Computed values

Q: What does HSE06 give for the (001) surface of Al2O3 in P21/c (5.0 Å film)?
A: The surface energy is 0.88 J/m².
In the lab, Al2O3 (phase not stated) shows a mean surface energy of 0.905 J/m² (face).

Task: estimate the r²SCAN result for a (100)-oriented surface of Ba3 Ga2 Pd2 in Immm (thickness t = 8.7 Å).
Answer: surface energy 0.61 J/m²

Task: estimate the r²SCAN result for a (001)-oriented surface of Ir2 Ni1 in I4/mmm (thickness t = 10.8 Å).
Answer: surface energy 3.21 J/m²

Q: What does HSE06 give for a (10-10)-oriented surface of Co3 Ge1 Mn2 in P-3m1 (thickness t = 10.4 Å) (remark: doubtful: it includes the strain energy of another functional's geometry)?
A: The surface energy is 1.92 J/m².